Simulation summary

DFT-HSE06 predicts that the orthorhombic Ta$_{2}$VRu$_{5}$ (100) surface in Pbam (film 8.0 angstroms in thickness) has a WF of 4.09 eV.

r2SCAN+D3(BJ) predicts that the (001) surface of RuP3 in P-1 (10.9 Å film) has a WF of 5.22 eV.

DFT-PBEsol predicts that the MAX-phase V$_{2}$GaC (10$\bar{1}$0) surface (film 5.0 angstroms in thickness) has a WF of 4.45 eV.

DFT (LDA) gives the tetragonal HfZrTi$_{2}$N$_{4}$ (110) surface in P4mm (film 11.0 angstroms in thickness) a WF of 2.83 eV.

DFT-PBEsol gives the monoclinic Sr$_{2}$ZnGa$_{2}$ (010) surface in C2/m (film 4.7 angstroms in thickness) a WF of 2.62 eV.

HSEsol+SOC predicts that the monoclinic LaRhSi$_{2}$ (010) surface in P2$_{1}$/m (film 8.2 angstroms in thickness) has a WF of 3.72 eV.

DFT-r2SCAN predicts that the cubic PtCuAl (110) surface in F$\bar{4}$3m (film 8.2 angstroms in thickness) has a WF of 4.56 eV.

DFT-r2SCAN gives a (11-20) film of In2AuCoSb2 (about 9 Å thick (on the ordered crystal's own axes), with Ga for the outermost In) a WF of 4.54 eV.

DFT-HSE06 predicts that the hexagonal NiSn (11$\bar{2}$0) surface in P6$_{3}$/mmc (film 13.7 angstroms in thickness) has a WF of 4.52 eV.

DFT-PBEsol predicts that the (010) surface of TaMn2B4 in Immm (7.8 Å film) has a WF of 5.01 eV.

DFT-PBEsol gives a (100) film of Ca6GaAl (about 13 Å thick ({110} on the underlying tetragonal axes)) a WF of 3.00 eV.

DFT-PBEsol gives the cubic Ni$_{6}$In$_{2}$N (111) surface in Fm$\bar{3}$m (film 8.7 angstroms in thickness) a WF of 4.84 eV.